Calculated properties

α-cristobalite SiO2(101) slab with single (Q3) silanols at a coverage of 4.9 nm⁻², Si atom (in C6H18ClInSbSi2; bonded to 3 C and Sb; one of 2 alike) of the adsorbed product of the step O-InCl2* + Sb(SiMe3)3 → O-InCl(Sb(SiMe3)2)* + SiMe3Cl (earlier: InCl3 monomer binds at O-H and loses Cl as HCl), surface concentration Γ = 0.61 nm⁻²
functional: PBEsol ΔSCF on r2SCAN+rVV10 geometries
remark: not checked against measurements; the product may have lower forms; less sure, as electrons probably drifted into a level that the hole pulls down
core-level Si 2p3/2 binding-energy shift (relative to Si bonded to 3 C and Sb in gaseous Sb(SiMe3)3): 0.34 eV